Task: estimate the DFT-r2SCAN result for SrCuZnGe2 (I-4m2).
Answer: bulk modulus 73 GPa

Q: What does MACE-MPA-0 (machine-learned potential) give for Tl₂O₆BrCl (R3m)?
A: The bulk modulus is 18 GPa.